Computed values

Calculations on Cr₅P₃ [I4/mcm, no. 140] with DFT (r2SCAN) yield a states at the Fermi level of 0.71 per eV per atom. Calculations on Ca₂CoIr [R3m, no. 160] with r2SCAN+rVV10 yield a states at the Fermi level of 0.44 per eV per atom.